a mean-field microkinetic model on rev-vdW-DF2 (worse than guessing on published processes) run on thermal-mode ALD Mo on Mo(110) (precursor: Mo(CO)6, co-reactant: H2O2), doses: 10 Pa for 2 s then 100 Pa for 10 s, with 5 s purges (remark: this model missed its lab check; the model has no sink for the precursor's carbon, so any that stays limits growth; saturation is unsure, as dense layers rebuild the surface; unlimited, CVD-like growth from an endless supply of gas, with solid MoO2 favoured) finished: net areal density of Mo atoms added per cycle at 200 °C = 130 atoms/nm²
a mean-field microkinetic model on RPBE//rev-vdW-DF2 (worse than guessing on published processes) run on MoBr4/SiH3N(CH3)2 thermal ALD of MoSi2 (MoBr4 dosed first) on Si-terminated t-MoSi2(112) (t = tetragonal), doses: 10 Pa for 2 s then 100 Pa for 10 s, with 5 s purges (remark: this model missed its lab check; growth from the precursor alone may be false; some by-products' volatility is assumed; saturation is unsure, as dense layers rebuild the surface; no growth of MoSi2; that may be false, as this functional puts deposition too far uphill; not yet steady) finished: net areal density of Mo atoms added per cycle at 100 °C = 0.00 atoms/nm², net areal density of Si atoms added per cycle at 100 °C = -0.0069 atoms/nm²
a mean-field microkinetic model on rev-vdW-DF2 (worse than guessing on published processes) run on thermal ALD of Mo3Si on Si-terminated Mo3Si(110) from MoF5, then SiH3CH3, doses: 10 Pa for 2 s then 100 Pa for 10 s, with 5 s purges (remark: this model missed its lab check; growth from the precursor alone may be false; saturation is unsure, as dense layers rebuild the surface; no growth of Mo3Si, with solid C favoured; that may be false, as this functional puts deposition too far uphill) finished: net areal density of Mo atoms added per cycle at 300 °C = 0.00 atoms/nm², net areal density of Si atoms added per cycle at 300 °C = 0.00 atoms/nm², net areal density of Mo atoms added per cycle at 400 °C = 0.00 atoms/nm², net areal density of Si atoms added per cycle at 400 °C = 0.00 atoms/nm²